Computed values

crystal & space group & case & method & remark & transverse Lorentz-force magnetoresistance Δρ/ρ (mean over three axes, B × MFP = 100 T nm) [%] & transverse Lorentz-force magnetoresistance Δρ/ρ (mean over three axes, B × MFP = 1000 T nm) [%] & longitudinal orbital magnetoresistance Δρ/ρ at Bℓ = 100 T nm, averaged over three axes [%] & longitudinal orbital magnetoresistance Δρ/ρ at Bℓ = 1000 T nm, averaged over three axes [%] \\
\hline
tetragonal BaRu2P2 & I4/mmm & at the r2SCAN equilibrium geometry & PBEsol + Boltzmann transport with a constant mean free path & not checked against measurements & 0.38 & 21 & 0.13 & 5.1 \\
monoclinic BaAs3 & C2/m & r2SCAN-relaxed structure, c < b < a & r2SCAN + Boltzmann transport with a constant mean free path & not checked against measurements; without dispersion, so weakly bound layers or chains may lie too far apart; its Fermi surface is small, so slight doping could change this greatly; it has a gap, or nearly one, in some functional, so may be no metal & 5.3 & 260 & 0.83 & 7.0 \\
orthorhombic Nb4B3C2 & Cmcm & r2SCAN cell and atomic positions, with b > a > c & PBEsol + Boltzmann transport with a constant mean free path & not checked against measurements & 4.3 & 86 & 2.2 & 22 \\
orthorhombic TiRhSi & Pnma & r2SCAN-relaxed structure, b < a < c & HSE06 + Boltzmann transport with a constant mean free path & not checked against measurements & 1.3 & 32 & 0.71 & 16 \\